{"compound": "amorphous InGaZn4O7 with an amorphous Al2O3 overlayer", "system": "Al atom (bonded to 4 O at 1.68 to 1.77 Å; 3.4 Å from the defect's centre; 1.5 Å into the amorphous Al2O3 from the interface) at In on Al's site (charge 0; 0.9 Å into the amorphous Al2O3 from the interface) in a stack", "method": "PBEsol ΔSCF on HSE06 geometries", "remark": "atoms' shifts narrowly missed their lab check; one small model of the interface; the frozen core made Al's shifts 12% off in test molecules", "core-level Al 2p binding-energy shift (relative to the mean line inside the amorphous Al2O3 without the defect) [eV]": -1.22, "initial-state part of the Al 2p shift (relative to the mean line inside the amorphous Al2O3 without the defect) [eV]": -1.14, "final-state (screening) part of the Al 2p shift (relative to the mean line inside the amorphous Al2O3 without the defect) [eV]": -0.08}
{"compound": "gaseous NbOF", "system": "name: fluorooxoniobium", "method": "binary-encounter-Bethe (BEB) theory on G0W0 levels//ωB97X-D3(BJ)", "remark": "not checked against measurements", "electron-impact ionization rate coefficient (Maxwellian electrons, kT = 2 eV) [m³/s]": 4.3e-16, "electron-impact ionization rate coefficient (Maxwellian electrons, kT = 3 eV) [m³/s]": 2.6e-15, "electron-impact ionization rate coefficient (Maxwellian electrons, kT = 5 eV) [m³/s]": 1.3e-14, "electron-impact ionization rate coefficient (Maxwellian electrons, kT = 10 eV) [m³/s]": 5.9e-14}
{"compound": "reactant complex of the gas-phase abstraction Ru(C6H6)(chd) + Br → Ru(cyclo[CH2CHCHCHCHCH])(C6H6) + HBr", "system": "doublet; chd: 1,3-cyclohexadiene", "method": "PBE0-D3(BJ)//ωB97X-D3(BJ)", "remark": "not checked against measurements", "enthalpy at 298 K relative to the separated reactants [kJ/mol]": -124.2}
{"compound": "bare Al(111) facet", "system": "reaction Cl* + SiH3* → SiH3Cl (ligand's removal by a reducing agent's fragment; following SiH3Cl → SiH3* + Cl*; the grafted Si is bonded to one Al of the surface), periodic surface cell, 1.10 nm²", "method": "r2SCAN+rVV10", "remark": "not checked against measurements", "activation barrier [eV]": 1.15}
{"compound": "Ti at the Sc site in the (111)-oriented Al3Sc/TiN coincidence-lattice interface with N-terminated TiN", "system": "solute coverage 1 atom per 0.87 nm², 1:4 coincidence cell, 0° rotation, TiN strained -3.4% and -3.4%", "method": "RPBE", "remark": "the same calculation in r2SCAN missed its lab check; an idealized interface, with no sites tried inside the TiN; the conductor would break within itself first", "Rice-Wang change in the work of separation per solute atom (negative if embrittling) (solute on the TiN fracture surface) [eV]": -1.84}
{"compound": "TiO2 glass", "system": "one triplet O2 molecule, lowest-energy site in one cell, centered 2 Å from the nearest atom of the pristine glass, shortest O–O contact 2.34 Å", "method": "PBE0-D3(BJ) on r2SCAN+rVV10 geometries", "remark": "not checked against measurements; a learned potential made the glass; the search can miss sites where the gas takes an electron or reacts", "solution energy (from the free gas, negative if bound) [eV]": 0.97}
{"compound": "the gas-phase dissociative ionization e⁻ + AlMe(NMe2) → AlMe + NMe2⁺ (rearranged) + 2 e⁻", "method": "PBE0-D3(BJ)//ωB97X-D3(BJ)", "remark": "not checked against measurements", "thermochemical threshold energy at 0 K [eV]": 8.29}
{"compound": "amorphous InGaZnO4 of low density (5.53 g/cm³)", "system": "O atom (bonded to 1 In, 1 Ga and 2 Zn; 2.70 Å from the defect) at an O vacancy holding one H (charge -1; as H on metal; the missing O was bonded to 3 In and 1 Zn; nearest metals Zn at 2.1 Å, In at 2.3 Å, In at 2.5 Å, In at 2.5 Å and In at 2.8 Å)", "method": "r2SCAN", "remark": "such values missed their lab check; a learned potential made the glass; it may ionize in a larger cell; metals trap two of the electrons, and in HSE06 such forms are almost never as stable as charge +1", "quadrupole coupling C_Q of ¹⁷O [MHz]": 2.21, "field-gradient asymmetry η": 0.33}
{"compound": "ZnO (zinc oxide)", "space_group": "#186", "system": "wurtzite phase, strained uniaxially along the (0001) normal, zero transverse strain", "method": "r2SCAN", "stiffness of the softest long-wavelength acoustic wave (at 12% tensile strain) [GPa]": 30.5}
{"compound": "the aqueous oxidation of the Si-Si bond of Si(SiH3)2F-SiH3 (a cluster model of silicon) by H2O2 with F⁻", "system": "3 further explicit waters, etchant at 1 mol/L, its parts already together, multistep oxidation", "method": "LC-ωPBE-D3(BJ)/SMD//B3LYP-D4", "remark": "this method missed its lab check; the change with temperature is unreliable", "log10 of the Eyring rate per bond in s⁻¹ (80 °C, 1 mol/L of preassociated etchant)": 1.7}
{"compound": "oxygen vacancy with incorporated sulfur near the interface between amorphous SiO2 and the amorphous InGaZnO4 beneath it", "system": "5.6 Å from interface 1 on the amorphous SiO2 side", "method": "HSE06", "remark": "one site in one model; a lower state of another sort isn't counted; includes a wider rearrangement of the stack; not checked against measurements", "binding energy (positive if bound) relative to a free S atom (charge +2 before and after) [eV]": 1.22, "binding energy (positive if bound) relative to a free S atom (Fermi level at the VBM of amorphous InGaZnO4) [eV]": 1.22}
{"compound": "polar Pca2₁ Hf0.5Zr0.5O2 containing Ga on 12.5% of cation sites together with compensating O-site vacancies on 3.12% of O sites", "system": "on a (111) polar-phase template at 0% epitaxial strain, in its own energetically favored orientation, one Hf14Zr14Ga4O62 quasirandom configuration", "method": "r2SCAN+rVV10", "mean Bader charge of Ga [e]": 2.00, "mean Bader charge of Hf [e]": 2.72, "mean Bader charge of Zr [e]": 2.68, "mean Bader charge of O [e]": -1.35}
{"compound": "clean Ru(10-10) single-crystal surface", "system": "ordered monolayer of the carboxylic acid C13H26O2 (R-COOH → RCOO* + ½ H2, R = dodecyl), coverage 3.49 molecules nm⁻², 2 per surface cell", "method": "rev-vdW-DF2", "remark": "this kind of calculation missed its lab check; such tilts were far too large", "mean tilt of the tails from the surface normal [degrees]": 52.5}
{"compound": "Si(100)-(2×1), with one H on each dimer atom", "system": "one impact of a neutral 50 eV Ar atom, incident at 75° from the normal, on a line that passes 1.98 Å from H 1.4 Å above the top and 1.01 Å from H 1.4 Å above the top, slab at 0 K, depths below the host's highest atom, negative above it", "method": "r2SCAN molecular dynamics", "remark": "one trajectory, not a mean", "distance from the projectile to its nearest atom (at 26 fs) [Å]": 2.30, "distance from the projectile to its nearest atom (at 30.2 fs) [Å]": 1.85, "distance from the projectile to its nearest atom (at 36.2 fs) [Å]": 1.68, "distance from the projectile to its nearest atom (at 74.1 fs) [Å]": 2.97, "distance from the projectile to its nearest atom (at 125.2 fs) [Å]": 2.48, "distance from the projectile to its nearest atom (at 176 fs) [Å]": 1.93}
{"compound": "SiHCl3 adsorbed on bare hexagonal La2O3(0001)", "system": "non-dissociative adsorption, θ = 0.83 nm⁻²", "method": "r2SCAN+rVV10", "remark": "not checked against measurements; at best metastable, as a reacted form is lower in r2SCAN+rVV10", "adsorption energy (negative if bound) [eV]": -1.57}
{"compound": "the aqueous cleavage of the Si-Ge bond of SiH2(OH)-GeH3 (a cluster model of SiGe) by OH⁻ with N(CH3)4⁺", "system": "3 further explicit waters, etchant at 1 mol/L, its parts already together, associative path", "method": "ωB97M-V/C-PCM//B3LYP-D4", "remark": "this method missed its lab check; the change with temperature is unreliable; ωB97M-V's barriers for Ge and SiGe are far above those from measured etch rates", "log10 of the Eyring rate per bond in s⁻¹ (80 °C, 1 mol/L of preassociated etchant)": 4.8}
{"compound": "Ga-V co-doped m-ZrO2 (P21/c), 3.12 cat% Ga and 3.12 cat% V", "system": "fully relaxed, single Zr30GaVO64 SQS", "method": "HSE06 on r2SCAN+rVV10 geometries", "remark": "not checked against measurements", "calculated band gap (counting any defect levels) [eV]": 3.24}
{"compound": "amorphous oxide with a metal composition of In:Ga:Zn = 1:2:1", "system": "H atom (of a hydroxyl; nearest O at 0.969 and 1.94 Å; its O has Ga at 1.88 Å (which has 5 O), Ga at 1.98 Å (5 O)) at interstitial H (charge -1; as a hydroxyl; nearest metals Ga at 2.3 Å, Ga at 2.3 Å, Zn at 2.8 Å, Zn at 3.0 Å and In at 3.0 Å)", "method": "r2SCAN", "remark": "such values missed their lab check, which had only other elements; a learned potential made the glass; metals trap two of the electrons, and in HSE06 such forms are almost never as stable as charge +1; includes a lasting rearrangement of the glass", "quadrupole coupling C_Q of ²H [MHz]": 0.281, "field-gradient asymmetry η": 0.08}
{"compound": "bond-breaking step HCOOH* → CHOH* + O* on bromine-precovered molybdenum (321), 6.3 Br nm⁻²", "system": "cell cross-section 1.11 nm^2", "method": "RPBE//rev-vdW-DF2", "reverse activation barrier from the separately adsorbed products [eV]": 1.60, "energy of the transition state less that on the clean surface, both relative to the gas [eV]": 0.98}
{"compound": "alpha-quartz SiO2", "space_group": "P3221", "system": "Zr on Si's site next to interstitial Cu, in its lowest form at each charge", "method": "DD-r2SCAN", "remark": "not checked against measurements", "relaxation volume (charge +2, Fermi level at the valence band top) [Å³]": 14.9, "relaxation volume (charge +2, Fermi level at the conduction band bottom) [Å³]": 56.3}
{"compound": "AlN (aluminum nitride)", "system": "Ge–vacancy complex (Ge_Al–V_Al), charge 0, spin 1, about C1 symmetry, nucleus: Al with 4 N at 1.87 to 1.89 Å, 1.87 Å from the atom with the most spin, the lower in isotropic coupling's size of 2 such", "method": "PBEsol on HSE06 geometries", "quadrupole coupling eQVzz/h of ²⁷Al [MHz]": -3.06, "net spin on the atom (in its Voronoi cell) [electrons]": 0.002}
{"compound": "Cu diffusion along the coincidence interface of Ru(0001) with Al-terminated α-Al2O3(0001)", "system": "coincidence-site match of 3:1 surface cells, θ = 30°, Al2O3 strain -1.6%, -1.6%", "method": "r2SCAN", "remark": "this method missed its lab check; an idealized interface; the cell's two interfaces act on each other across the thin layer", "migration barrier of the pair of substitutional Cu and a vacancy on Ru sites (along [2-1-10]) [eV]": 2.21, "migration barrier of the pair of substitutional Cu and a vacancy on Ru sites (along [01-10]) [eV]": 2.21, "migration barrier of the Cu interstitial or interstitialcy (along [2-1-10]) [eV]": 1.31, "migration barrier of the Cu interstitial or interstitialcy (along [01-10]) [eV]": 1.31}
{"compound": "Ta2O5 (amorphous, 4.7 surface OH per nm²)", "system": "Cl atom (no bond to the surface; accepting 3 H bonds from O) of reacted SiMe3Cl (split into C3H9Si (on O) and Cl (with no bond to the surface)), adsorbed at a surface density of 0.79 × 10¹⁴ per cm²", "method": "r2SCAN+rVV10", "remark": "one small patch, and a learned potential made the glass; the surface is metastable, as it has a lower form; other products may be lower", "shortest hydrogen-bond length from H to its acceptor (accepted from O) [Å]": 1.91, "height above the adsorbate-free surface's top heavy atom [Å]": 0.9}
{"compound": "amorphous GaZnO_x (Ga/Zn = 1/2)", "system": "O atom (bonded to 1 Ga and 3 Zn; 2.76 Å from the defect) at an O vacancy with one H 3.9 Å away (charge -1; as H on metal; the missing O was bonded to 1 Ga and 3 Zn; the metals nearest to the vacant site are Zn at 1.5 Å, Zn at 1.6 Å, Zn at 1.8 Å, Zn at 2.0 Å and Zn at 3.3 Å)", "method": "HSE06 on r2SCAN geometries", "remark": "such values missed their lab check; a learned potential made the glass; metals trap two of the electrons, and in HSE06 such forms are almost never as stable as charge +1", "quadrupole coupling C_Q of ¹⁷O [MHz]": -2.07}